When the band of the bend of CH bonded to two C and Ru (mixed with the C-C stretch of CH bonded to two C and Ru; wag of CH2 bonded to two C; the highest in wavenumber of 8 such; 2 modes per cell) at the reacting site after the step Ru(chd)(CO)3 → Ru(chd)(CO)2* + CO (chd = 1,3-cyclohexadiene) on hydroxylated (101) face of α-cristobalite SiO₂ with 4.9 OH nm⁻² present as single silanols (supercell cross-section 1.6 nm²) is calculated with GGA-PBEsol (remark: not checked against measurements; the product may have lower forms), the integrated IR absorption intensity per cell, polarised along the surface normal is 4.7 km/mol.